Simulation summary

crystal, space group, system, method, remark, result
substitutional Cl at the O site in a-InGaZnO with In:Ga:Zn = 1:1:2, -, at an O site with original Zn–O bonds of 1.97 and 2.07 Å and In–O bonds of 2.13 and 2.29 Å, DD-PBE0, a learned potential made the glass; not checked against measurements; one site in one model; includes a lasting rearrangement of the glass, transition level below conduction band (+1/-1) -0.87 eV
"interstitial Sr impurity in hydrogenated silicon nitride dielectric (amorphous SiN:H, [H] = 20 at.%)", -, "net charge 0, mean of the cells", DFT (r2SCAN), the glass is a bond-switching model, Bader charge of Sr (at the transition state of migration) 1.60 e; net spin moment (at the transition state of migration) 0 μB; distance from Sr to its nearest atom (at the transition state of migration) 2.23 Å; strain energy of the glass (at the transition state of migration) 6.88 eV
Pca21-phase ZrO2 doped with 12.5% La and 6.25% Ge (cation-site basis) and containing 3.12% compensating O vacancies (O-site basis), -, "no applied stress, one quasirandom Zr26La4Ge2O62 supercell, single-domain homogeneous reversal, Pbcm-mediated, O crossing from one side of the cation planes to the other", HSE06 on r2SCAN+rVV10 geometries, not checked against measurements; the polar phase is strongly distorted; a more distorted form of the stress-free polar phase is lower; includes an atom's hop to another site, switching barrier 210.9 meV per formula unit
clean (110) surface of tungsten, -, "bis(cyclopentadienyl)dimethylhafnium adsorbed on a full inhibitor layer of trimethoxy(propyl)silane (bound by Si(nPr)(OMe)3 → SiC5H13O2* + CH2O* + ½ H2; 2.0 per nm²), 1.48 nm² periodic slab, gas held at 10 Pa", transition-state theory on rev-vdW-DF2//r2SCAN+rVV10, not checked against measurements; with estimated vibrations, "log10 of the equilibrium fractional coverage by the intact molecule, ignoring reactions (250 °C) -7.9"
monoclinic zirconium oxide, -, "pair made of a hydrogen interstitial and a substitutional fluorine impurity at the oxygen site, charge +1, spin 1/2, on the O site with 3 Zr at a mean 2.09 Å, about C1 symmetry, nucleus: Zr with 6 O at 2.11 to 2.21 Å and 1 F at 2.23 Å, with the most spin", DD-PBE0 on HSE06 geometries, not checked against measurements; this charge is never the stable one, quadrupole coupling eQVzz/h of ⁹¹Zr -28.4 MHz
"free-standing rs-MgO(110) (bulk space group Fm-3m, thickness of 12 cation layers)", -, without adsorbed species, PBEsol on r2SCAN+rVV10 geometries, not checked against measurements, surface energy (mean of both faces) 2.37 J/m2; energy relative to the bulk rock salt (Fm-3m) phase 305.1 meV per cation; magnitude of the difference between its faces' vacuum levels 0.00 eV
CH3CH(CH3)NCCH3* → CH3CH(CH3)NCCH2* + H* on Al/Ni-terminated NiAl(110), -, -, harmonic transition-state theory on rev-vdW-DF2, this method missed its lab check on barriers, "log10 of the forward rate constant in s⁻¹ (200 °C) 1.8; log10 of the forward rate constant in s⁻¹ (300 °C) 3.5; log10 of the forward rate constant in s⁻¹ (400 °C) 4.8; log10 of the backward rate constant in s⁻¹ (300 °C, per site at unit coverages) 6.0"
Ir(cod)Cp adsorbed on Ir(211), -, "cod: 1,5-cyclooctadiene", optB88-vdW//rev-vdW-DF2, the same calculation in rev-vdW-DF2 missed its lab check on binding energies, harmonic free energy of adsorption at 10 Pa (200 °C) -0.82 eV; harmonic free energy of adsorption at 10 Pa (300 °C) -0.53 eV; harmonic free energy of adsorption at 10 Pa (400 °C) -0.24 eV
monoclinic HfO2, P21/c, "Si on Hf's site next to a vacancy of O, in its lowest form at each charge", DD-r2SCAN, the supercell may bias an open shell's anisotropy; not checked against measurements, "lowest principal value of the elastic dipole (positive if it expands the crystal) (charge -1, Fermi level at the valence band top) -2.3 eV; middle principal value of the elastic dipole (positive if it expands the crystal) (charge -1, Fermi level at the valence band top) 4.4 eV; highest principal value of the elastic dipole (positive if it expands the crystal) (charge -1, Fermi level at the valence band top) 9.8 eV"
gas-phase dissociative ionization e⁻ + iPr-fmd → (CH3)2CHNCHN⁺ (rearranged) + iPr + 2 e⁻, -, "parent molecule: the neutral radical of the N,N'-diisopropylformamidinato ligand", CCSD(T)//ωB97X-D3(BJ), not checked against measurements, thermochemical threshold energy at 0 K 9.61 eV
the reaction SiHN(CH3)2* → SiN(CH3)2* + H* on Si-terminated TiSi(210) (axes b < c < a), -, -, RPBE//rev-vdW-DF2, not checked against measurements, reaction energy (each species adsorbed separately) 0.26 eV
θ-aluminium oxide, C2/m, "oxygen–aluminum divacancy, charge 0, spin 1/2, on the Al site with 4 O at a mean 1.77 Å and the O site with 3 Al at a mean 1.83 Å, about Cs symmetry, nucleus: Al with 4 O at 1.73 to 1.80 Å, 3.21 Å from the atom with the most spin", PBEsol on HSE06 geometries, -, net spin on the atom (in its Voronoi cell) -0.001 electrons